First-principles data

amorphous In-Ga-Zn oxide (In:Ga:Zn = 2:3:1), Ga atom (bonded to 4 O; 3.40 Å from the defect) (the lower in shift of 2 such) at an O vacancy holding one H (charge -1; as H on metal; the missing O was bonded to 2 In, 1 Ga and 1 Zn; nearest metals In at 2.1 Å, Zn at 2.1 Å, Ga at 2.3 Å, In at 2.9 Å and Ga at 3.4 Å) / r2SCAN (remark: not checked against measurements; a learned potential made the glass; it may ionize in a larger cell; metals trap two of the electrons, and in HSE06 such forms are almost never as stable as charge +1; without the cell's charged background, about 0.2 eV higher per unit of positive charge; with the core hole its sign may differ) / initial-state contribution to the Ga 1s binding energy shift from the average over Ga atoms in the defect-free film: -0.04 eV / initial-state ΔBE(Ga 1s) vs. the same atom without the defect: 0.16 eV
the gas-phase dissociative ionization e⁻ + Se(NHMe)(NEtMe) → Se(NEtMe) + NHMe⁺ (rearranged) + 2 e⁻ / B2GP-PLYP-D3(BJ)//ωB97X-D3(BJ) (remark: not checked against measurements) / 0 K thermochemical limit for the reaction: 7.91 eV
α-quartz SiO2(0001) with 9.7 geminal silanols per nm², one impact of a neutral 25 eV Ar atom, incident along the normal, on a line that passes 1.53 Å from O at the top and 1.77 Å from H 0.1 Å below the top, slab at 0 K / r2SCAN molecular dynamics (remark: not checked against measurements; one trajectory, not a mean) / angle of reflection θ_r of Ar relative to the normal: 17 deg / angle between the incident and final velocities of the scattered Ar: 163 deg
alpha-Al2O3 [R-3c], Mg on Al's site next to a vacancy of Al, in its lowest form at each charge / r2SCAN (remark: the pair may not be bound; the supercell may bias an open shell's anisotropy; not checked against measurements) / min eig(P_ij), elastic dipole tensor, q = -2, E_F − E_VBM = 0 (positive for expansion): 7.9 eV / intermediate principal value of the elastic dipole tensor (positive = expansive) for charge state -2, Fermi level at the VBM: 15.8 eV / largest eigenvalue of the defect force-dipole tensor at charge -2, with the Fermi level at the valence band edge (positive when the defect expands the lattice): 19.8 eV
reactant adduct in the vapor-phase ligand-exchange step Ti(C2H5)F3 + Zn(C2H5)2 → Ti(C2H5)2F2 + Zn(C2H5)F, singlet spin state / ωB97X-D3(BJ) / entropy minus the summed entropies of the isolated reactants, all at 1 bar and 298 K: -175.7 J/(mol K) / Hirshfeld charge of the first reactant fragment: -0.05 e
vacancy on the Ga site near the interface of Al2O3 and In0.5Ga0.5As (110), 9.1 Å into the In0.5Ga0.5As from interface 2, lower (110) In0.5Ga0.5As surface against Al2O3, 4 As nearest neighbours / HSE06 (remark: one site in one model; a metastable level; this method missed its lab check; includes rebonding) / Franck–Condon (vertical) charge transition level, -2 → -3, above the In0.5Ga0.5As valence band edge: 0.76 eV / Franck-Condon relaxation energy in charge state -3 after the vertical transition from -2: 0.38 eV / mass-weighted displacement ΔQ between charge states -2 and -3: 9.4 amu^½ Å
single Cl atom on free-standing graphene with a divacancy whose 4 edge carbons are substituted by O / HSE06-D3(BJ) on r2SCAN+rVV10 geometries (remark: r2SCAN+rVV10 missed the one such barrier measured; bonds of the sheet break open; partly strain, at r2SCAN+rVV10's lattice constant) / transition-state energy for permeation relative to the free atom: 1.13 eV / through-sheet TS energy relative to ½ Cl2: 2.45 eV / saddle-point energy for passage through the sheet, relative to the pristine-sheet adatom: 1.81 eV
Si(110)–SiO2 interface, Si atom (bonded to 1 P at 2.34 Å and 3 Si at 2.35 to 2.40 Å; bonded to the added P; 0.8 Å into the Si from the interface) at a Si dangling bond (backed by two O and one Si) with P in place of the Si (charge 0; 1.5 Å into the amorphous SiO2 from the interface) in a stack / HSE06 ΔSCF (remark: atoms' shifts narrowly missed their lab check; one small model of the interface; the frozen core made Si's shifts 12% too large in test molecules) / Si 2p core-level shift relative to the mean binding energy inside defect-free Si: -0.13 eV
m-phase HfO2 (P21/c) containing aluminum at 3.12% and phosphorus at 3.12% of all cations, fully relaxed, single Hf30AlPO64 SQS / r2SCAN+rVV10 (remark: not checked against measurements) / arithmetic mean of the Voigt and Reuss bulk moduli: 214 GPa / arithmetic mean of the Voigt and Reuss shear moduli: 95 GPa
bare Co(0001), O atom (bonded to C, and to 3 Co of the surface) of intact adsorbed butanal, coverage 1.19 per nm² / PBEsol ΔSCF on r2SCAN+rVV10 geometries (remark: not checked against measurements) / core-level O 1s binding-energy shift (relative to O bonded to C in gaseous butanal, after adding the adsorbate-free surface's work function): -1.57 eV
amorphous mixed oxide of indium, gallium and zinc in the atomic proportions 1:3:6, O atom (bonded to 2 Ga and 1 Zn; 3.59 Å from the defect) at an O vacancy (charge 0; the missing O was bonded to 1 Ga and 3 Zn; nearest metals Ga at 1.6 Å, Zn at 1.6 Å, Zn at 2.1 Å, Zn at 2.4 Å and Ga at 3.4 Å) / LAK on r2SCAN geometries (remark: such values missed their lab check; a learned potential made the glass) / ¹⁷O NMR quadrupolar coupling parameter C_Q: 3.67 MHz
hexagonal Ti2AlC [No. 194], diffusion of interstitial N, highest-energy transition state of (001) in-plane migration, N with 1 Al and 2 Ti neighbors / r2SCAN / Bader charge on N: -1.92 e / volume of the N atom's Bader basin: 14.3 Å3